Calculations on monoclinic Sr2YAgSe4 [P2/m, #10] with PBEsol yield a formation energy of -1.6 eV per atom. With r²SCAN+SOC, we obtain for orthorhombic GeTe [Cmcm, #63] a D(E) averaged from about 0.2 eV below to about 0.2 eV above EF of 0.182 states/eV per atom and a mean Fermi velocity ⟨vF⟩ of 5.326 10⁵ m/s. With PET-OMAD-S (machine-learned potential), we obtain for monoclinic Sn5CdS6 [C2/m, #12] a formation energy of -0.5 eV per atom. With HSEsol, we obtain for hexagonal ZrAuAl [P63/mmc, #194] (+3% uniaxial strain along [11-20]) a computed energy band gap of 0.0 eV.